First-principles data

| crystal | symmetry | functional | result |
|---|---|---|---|
| InSiSe3 | #148 | G₀W₀@r²SCAN (with r²SCAN's spin-orbit coupling added) | smallest direct bandgap in single-shot GW (G₀W₀) with spin–orbit effects 2.20 eV; calculated Eg,dir − Eg (G0W0+SOC) 0.31 eV |
| ScTa2NSe5 | #2 | r²SCAN+rVV10 | calculated bandgap energy 0.00 eV |
| Sn3TaS2 | #160 | optB86b-vdW | net magnetic moment μ 0.00 μB per atom |
| BaCu2Sb2 | #129 | r2SCAN | ΔHf -0.55 eV/atom |